an O vacancy with added 2 H near the interface of monoclinic HfO2(001) on amorphous SiO2, 0.5 Å into the monoclinic HfO2 from interface 2 by HISS (remark: one site in one model; a metastable level in HSE06; includes a wider rearrangement of the stack; the same calculation in HSE06 missed its lab check) -> +1/0 transition energy with respect to the valence-band top of monoclinic HfO2 2.35 eV